Simulation summary

interface model 2 of SiO₂ on Si(001), Si dangling bond (backed by three Si, a centre of the Pb family) near the interface, 1.2 Å into the Si from interface 2, total charge 0, reaction: Si-H + H2O → Si-OH + H2 | r2SCAN meta-GGA (remark: one path at one site in one model; not checked against measurements) | energy of the initial state with respect to a lone neutral passivated site and a free H₂O molecule 0.34 eV | energy of the final state with respect to the neutral passivated site alone and a free H₂O molecule 0.02 eV